Simulation summary

Within r²SCAN molecular dynamics, the recoil ejection of O from the surface of surface-chlorinated monoclinic HfO2(-111), Cl coverage 2.3 terminal + 6.9 bridging per nm² (kick 25° from the outward normal at a random open azimuth to the O atom with 3 O-Hf bonds to the surface, 2.20 Å below the highest atom, 1.31 nm² cell at 0 K, single trajectory after a 11.75 eV recoil) is found to have a peak pull-back force F_max(O) of 8.12 eV/Å, an oxygen height increase Δh at peak force of 1.20 Å, a polar angle of the outgoing velocity as the O comes free of 14 °, a kinetic energy of O parallel to the surface at the moment of escape of 0.05 eV, a slab kinetic energy as the O atom clears the surface of 0.81 eV and a Δr_max of the slab atoms as the ejected O comes clear of 0.62 Å.

Within r²SCAN molecular dynamics, the recoil ejection of O from the surface of bare (010) surface of β-Ga2O3 in a reconstructed form (O sitting 1.53 Å below the top atom, 3-fold coordinated to substrate Ga, one run after a 8.658 eV kick straight out along the normal, lateral cell area 1.37 nm², 0 K) is found to have a peak pull-back force F_max(O) of 7.65 eV/Å, an oxygen height increase Δh at peak force of 0.62 Å, a polar angle of the outgoing velocity as the O comes free of 7 °, a kinetic energy of O parallel to the surface at the moment of escape of 0.00 eV, a slab kinetic energy as the O atom clears the surface of 1.07 eV and a Δr_max of the slab atoms as the ejected O comes clear of 0.42 Å.

Within r²SCAN molecular dynamics, the recoil ejection of O from the surface of fluorinated bixbyite In2O3(111), with 10.1 F per nm² (O sitting 2.36 Å below the top atom, 4-fold coordinated to substrate In, one run after a 8.522 eV kick straight out along the normal, lateral cell area 1.78 nm², 0 K) is found to have a peak pull-back force F_max(O) of 4.76 eV/Å, an oxygen height increase Δh at peak force of 1.69 Å, a polar angle of the outgoing velocity as the O comes free of 27 °, a kinetic energy of O parallel to the surface at the moment of escape of 0.10 eV, a slab kinetic energy as the O atom clears the surface of 0.89 eV and a Δr_max of the slab atoms as the ejected O comes clear of 0.53 Å.